First-principles data

At the HSE06+D3(BJ) level, Ti3VS3Se5 (P3m1) shows a theoretical E_gap of 0.00 eV.

At the rev-vdW-DF2 level, ordered In₀.₆₂₅Ga₀.₃₇₅Se₀.₈₇₅S₀.₁₂₅ (P3m1, No. 156) (external pressure of 1.5 GPa) shows a theoretical E_gap of 0.33 eV.

According to hybrid DFT (HSE06), Ti₄VC₂N₃ (R3m, No. 160) has a theoretical E_gap of 0.00 eV.

At the DFT-PBEsol level, Ni₃In₂Te₂ (C2/m, No. 12) (+1.5% (100) biaxial strain) shows a theoretical E_gap of 0.00 eV.

According to r2SCAN+rVV10, V₇Rh (I4/mmm, No. 139) has a theoretical E_gap of 0.00 eV.

According to hybrid DFT (HSE06), Si₂CSn (Ama2, No. 40) has a theoretical E_gap of 0.00 eV.

According to DFT-PBEsol, Fe₂CoMn₃ (P2/m, No. 10) (-1.5% (010) biaxial strain) has a theoretical E_gap of 0.00 eV.

At the hybrid DFT (HSE06) level, MoMnBr₅ (C2/c, No. 15) shows a theoretical E_gap of 2.31 eV.